According to LAK on r2SCAN geometries, an O atom (bonded to 3 Ga at 1.83 to 1.97 Å) in gallium zinc oxide (amorphous, 5 Ga per 1 Zn) (melt-quench model no. 7, without defects) (remark: such values missed their lab check; a learned potential made the glass) has a quadrupole coupling C_Q of ¹⁷O of 4.94 MHz.
According to r²SCAN, an O atom (bonded to 1 In, 1 Ga and 2 Zn; 3.32 Å from the defect) at interstitial H (charge -1; as H on metal; nearest metals In at 1.8 Å, Ga at 2.5 Å, Zn at 2.7 Å, In at 3.0 Å and Ga at 3.1 Å) in amorphous In-Ga-Zn oxide (In:Ga:Zn = 3:2:1) (remark: not checked against measurements; a learned potential made the glass; usually not the lowest form at this charge; without the cell's charged background, about 0.2 eV higher per unit of positive charge; with the core hole its sign may differ) has an initial-state O 1s binding-energy shift (relative to its element's mean in the defect-free film) of 0.25 eV and an initial-state O 1s binding-energy shift (relative to the same atom without the defect) of -0.05 eV.
According to harmonic transition-state theory on RPBE//rev-vdW-DF2, the reaction SiH3CH3* → SiH2CH3* + H* on Co/Si-terminated CoSi(100) precovered with 0.6 iPr-dad per nm² (1.56 nm² cell, iPr-dad: 1,4-diisopropyl-1,4-diazabutadiene) has a log10 of the backward rate constant in s⁻¹ (300 °C, per site at unit coverages) of 8.5 and a log10 of the reaction probability per collision from the gas (300 °C, if the layer doesn't block it) of -1.4.
According to r2SCAN ΔSCF on r2SCAN+rVV10 geometries, a Si atom (bonded to 3 Cl and Si) of intact adsorbed Si2Cl6 on HfO2(001) (monoclinic, clean surface) (areal coverage of 0.95 per square nanometer) (remark: its lab check passed, but had no case like this; the surface is metastable, as it has a lower form; at best metastable, as a reacted form is lower) has a core-level Si 2p3/2 binding energy (from the vacuum level of the adsorbate-free surface, calibrated to one measured line) of 107.46 eV.
At the r2SCAN molecular dynamics level, one impact of a neutral 50 eV Ar atom on reconstructed bare β-Si3N4(0001) (θ = 0° from the surface normal, impact parameter b = 0.67 Å (N, depth 0.5 Å) and 1.64 Å (Si, depth 0.9 Å), T_slab = 0 K, depth = 0 at the topmost host atom, negative above) (remark: one trajectory, not a mean) shows a gain in potential energy (at 494.5 fs) of 8.11 eV.
At the ωB97M-V/SMD//B3LYP-D4 with no outer waters level, the [Ce(C2H7O7P2)(H2O)6]2+ cation in aqueous media (square antiprismatic, doublet, ligand bound by 2 phosphoryl O, protonated at alcohol O and phosphoryl O ×3; ligand, in any protonation state: 1-hydroxyethane-1,1-diphosphonate) shows a HOMO energy of -9.085 eV, a LUMO energy (may be a diffuse state) of 0.273 eV, a continuum solvation energy of -919.2 kJ/mol and a dipole moment (about the center of mass) of 22.35 D.
At the rev-vdW-DF2//r2SCAN+rVV10 level, GeH4 adsorbed on GaN(0001), with OH on three in four of the top Ga atoms and H2O on the rest (coverage 0.95 per nm², intact) (remark: not checked against measurements; the slab has an unscreened polarization field; the surface is metastable, as it has a lower form) shows an adsorption energy (negative if bound) of -0.18 eV.
According to r2SCAN+rVV10, the etch step (*NH)SiF(CH3)2 + HF(g) + NH3(g) → *NH2 + NH3(g) + SiF2(CH3)2(g) (HF breaking the last Si-N back bond, with NH3 as the proton's relay) on OH-terminated SiO2(101) (α-cristobalite, single silanols, 4.9 OH nm⁻²) (simulation cell of 1.63 nm²) (remark: not checked against measurements; a proton is already shared or passed in the adsorbed state) has a co-adsorption energy of both molecules before reaction (negative if bound) of -1.68 eV.
At the r²SCAN level, Pt_{Zr} in monoclinic zirconium(IV) oxide (space group P2_1/c) (M_tot = 1 μ_B at q = +1, M_tot = 0 μ_B at q = 0) (remark: the host also self-traps holes; such energies were too low in their lab check) shows a vertical photoionization energy (hole release from charge +1) of 1.12 eV.
According to GGA-PBEsol, antipolar orthorhombic (Pbca) Hf0.75Zr0.25O2 with Y on 12.5% of the cation sites and compensating vacancies on 3.12% of the O sites (stress-free, one quasi-random Hf21Zr7Y4O62 cell) (remark: not checked against measurements) has an energy relative to the polar Pca21 phase of -1.3 meV per formula unit.
At the harmonic transition-state theory on rev-vdW-DF2 level, the surface step Al(CH3CH(CH2)CH3)Cl* → AlCl* + CH3CH(CH2)CH3* on ZrAl3(110) (D023 structure, Al-terminated) (remark: this method missed its lab check on barriers) shows a log10 of the forward rate constant in s⁻¹ (200 °C) of 6.3, a log10 of the forward rate constant in s⁻¹ (300 °C) of 7.3, a log10 of the forward rate constant in s⁻¹ (400 °C) of 8.1 and a log10 of the backward rate constant in s⁻¹ (300 °C, per site at unit coverages) of 10.5.
According to r2SCAN on r2SCAN+rVV10 geometries, one triplet O2 molecule in a-Al2O3 (deepest energy well in a single cell, centered 2.47 Å from the closest atom of the undisturbed matrix, with a closest contact of 2.40 Å between O and Al) (remark: not checked against measurements; a learned potential made the glass; the search can miss sites where the gas takes an electron or reacts) has a solution energy (from the free gas, negative if bound) of 1.37 eV.
At the HSE level, Al_{Hf}-Ti_{Hf} in hafnium zirconate (HfZrO4) (space group Pc) (ordered alloy, lowest-energy configuration for each charge state) (remark: the supercell may bias an open shell's anisotropy; its two charges lie on unlike sites or axes; not checked against measurements) shows a transition level above the valence band top at a hydrostatic volume change of -1.5% (-1/-2) of 4.042 eV, a transition level above the valence band top at a hydrostatic volume change of +1.5% (-1/-2) of 3.867 eV, a transition level above the valence band top at -2% biaxial strain in the (001) plane (-1/-2) of 4.096 eV, a transition level above the valence band top at +2% biaxial strain in the (001) plane (-1/-2) of 3.885 eV, a transition level above the valence band top at -1% strain under uniaxial stress along [100] (-1/-2) of 3.928 eV and a transition level above the valence band top at +1% strain under uniaxial stress along [100] (-1/-2) of 3.968 eV.
At the ωB97M-V/C-PCM//B3LYP-D4 level, the H3PO4-promoted aqueous hydrolysis of the Si-Si bond of SiF3-SiH3 (Si cluster model) (explicit solvation by 3 further H2O, 1 mol dm⁻³ etchant, by an associative mechanism) (remark: this method missed its lab check; the change with temperature is unreliable) shows a log10 of the Eyring rate per bond in s⁻¹ (80 °C, 1 mol/L of etchant) of -8.1 and a log10 of the Eyring rate per bond in s⁻¹ (160 °C, 1 mol/L of etchant) of -6.2.
At the r²SCAN level, an O atom (bonded to 3 Ga; 2.96 Å from the defect) at an O vacancy holding two H (charge +2; as one H on metal and a hydroxyl; the missing O was bonded to 2 Ga and 1 Zn; nearest metals Ga at 1.8 Å, Ga at 1.9 Å, Zn at 3.2 Å, Ga at 3.4 Å and Ga at 3.5 Å) in gallium zinc oxide (amorphous, 2 Ga per 1 Zn) (remark: such values missed their lab check; a learned potential made the glass) shows a quadrupole coupling C_Q of ¹⁷O of 4.57 MHz and a field-gradient asymmetry η of 0.53.
According to DD-PBE0 on r2SCAN+rVV10 geometries, rock-salt MgO with 1 Al and 1 Li on Mg sites in a 16-formula-unit supercell (lowest-energy configuration found, relaxed to zero stress, space group I4/mmm) (remark: not checked against measurements) has a computed band gap of 8.26 eV.